DFT results

Calculations on PdVTi2 [No. 123] (pair: Ti V) with a learned potential, in random cells that it relaxed and DFT didn't yield an ordering energy by a learned potential, in cells that it relaxed and DFT didn't of 93 meV per atom.